{"formula": "calciotantite (CaO11Ta4)", "xc": "a learned potential, quasi-harmonic to first order, on a structure that the potential relaxed and DFT didn't", "MLIP-predicted CLTE at T = 300 K, averaged over the three axes [ppm/°C]": 4.8, "mean linear thermal expansion coefficient from 300 to 1000 K predicted by a machine-learning potential [ppm/°C]": 5.9, "thermodynamic Grüneisen parameter at 300 K computed with a machine-learned interatomic potential": 1.13, "MLIP-predicted isochoric thermal pressure coefficient at 300 K [MPa/K]": 2.73, "linear thermal expansion coefficient along the a axis at 300 K from a machine-learning potential [ppm/°C]": 8.4, "linear thermal expansion coefficient along the b axis at 300 K from a machine-learned potential [ppm/°C]": 8.4}
{"formula": "Ba4O19Os6", "sg": "#197", "xc": "a learned potential, quasi-harmonic to first order, on a structure that the potential relaxed and DFT didn't", "MLIP-predicted CLTE at T = 300 K, averaged over the three axes [ppm/°C]": 6.7, "mean linear thermal expansion coefficient from 300 to 1000 K predicted by a machine-learning potential [ppm/°C]": 7.9, "thermodynamic Grüneisen parameter at 300 K computed with a machine-learned interatomic potential": 1.10, "MLIP-predicted isochoric thermal pressure coefficient at 300 K [MPa/K]": 2.51, "linear thermal expansion coefficient along the a axis at 300 K from a machine-learning potential [ppm/°C]": 6.7, "linear thermal expansion coefficient along the b axis at 300 K from a machine-learned potential [ppm/°C]": 6.7}
{"formula": "strontium dialuminate", "sg": "#15", "xc": "a learned potential, quasi-harmonic to first order, on a structure that the potential relaxed and DFT didn't", "MLIP-predicted CLTE at T = 300 K, averaged over the three axes [ppm/°C]": 2.9, "mean linear thermal expansion coefficient from 300 to 1000 K predicted by a machine-learning potential [ppm/°C]": 4.4, "thermodynamic Grüneisen parameter at 300 K computed with a machine-learned interatomic potential": 0.47, "MLIP-predicted isochoric thermal pressure coefficient at 300 K [MPa/K]": 1.00}
{"formula": "As4Mg", "sg": "#14", "xc": "a learned potential, quasi-harmonic to first order, on a structure that the potential relaxed and DFT didn't", "MLIP-predicted CLTE at T = 300 K, averaged over the three axes [ppm/°C]": 9.3, "mean linear thermal expansion coefficient from 300 to 1000 K predicted by a machine-learning potential [ppm/°C]": 9.9, "thermodynamic Grüneisen parameter at 300 K computed with a machine-learned interatomic potential": 0.88, "MLIP-predicted isochoric thermal pressure coefficient at 300 K [MPa/K]": 1.47}
{"formula": "perovskite calcium ferrate(IV)", "sg": "#62", "xc": "a learned potential, quasi-harmonic to first order, on a structure that the potential relaxed and DFT didn't", "MLIP-predicted CLTE at T = 300 K, averaged over the three axes [ppm/°C]": 12.8, "mean linear thermal expansion coefficient from 300 to 1000 K predicted by a machine-learning potential [ppm/°C]": 14.6, "thermodynamic Grüneisen parameter at 300 K computed with a machine-learned interatomic potential": 1.99, "MLIP-predicted isochoric thermal pressure coefficient at 300 K [MPa/K]": 6.39, "linear thermal expansion coefficient along the a axis at 300 K from a machine-learning potential [ppm/°C]": 5.2, "linear thermal expansion coefficient along the b axis at 300 K from a machine-learned potential [ppm/°C]": 15.3}
{"formula": "Al4B6O15", "sg": "#146", "xc": "a learned potential, quasi-harmonic to first order, on a structure that the potential relaxed and DFT didn't", "MLIP-predicted CLTE at T = 300 K, averaged over the three axes [ppm/°C]": 3.7, "mean linear thermal expansion coefficient from 300 to 1000 K predicted by a machine-learning potential [ppm/°C]": 5.5, "thermodynamic Grüneisen parameter at 300 K computed with a machine-learned interatomic potential": 0.51, "MLIP-predicted isochoric thermal pressure coefficient at 300 K [MPa/K]": 1.16, "linear thermal expansion coefficient along the a axis at 300 K from a machine-learning potential [ppm/°C]": 5.6, "linear thermal expansion coefficient along the b axis at 300 K from a machine-learned potential [ppm/°C]": 5.6}
{"formula": "Fe3GaTi4", "sg": "#229", "xc": "a learned potential, quasi-harmonic to first order, on a structure that the potential relaxed and DFT didn't", "MLIP-predicted CLTE at T = 300 K, averaged over the three axes [ppm/°C]": 10.0, "mean linear thermal expansion coefficient from 300 to 1000 K predicted by a machine-learning potential [ppm/°C]": 10.7, "thermodynamic Grüneisen parameter at 300 K computed with a machine-learned interatomic potential": 1.62, "MLIP-predicted isochoric thermal pressure coefficient at 300 K [MPa/K]": 4.42, "linear thermal expansion coefficient along the a axis at 300 K from a machine-learning potential [ppm/°C]": 10.0, "linear thermal expansion coefficient along the b axis at 300 K from a machine-learned potential [ppm/°C]": 10.0}
{"formula": "Cr2NbO14SbY4", "sg": "#12", "xc": "a learned potential, quasi-harmonic to first order, on a structure that the potential relaxed and DFT didn't", "MLIP-predicted CLTE at T = 300 K, averaged over the three axes [ppm/°C]": 8.1, "mean linear thermal expansion coefficient from 300 to 1000 K predicted by a machine-learning potential [ppm/°C]": 9.5, "thermodynamic Grüneisen parameter at 300 K computed with a machine-learned interatomic potential": 1.80, "MLIP-predicted isochoric thermal pressure coefficient at 300 K [MPa/K]": 4.75}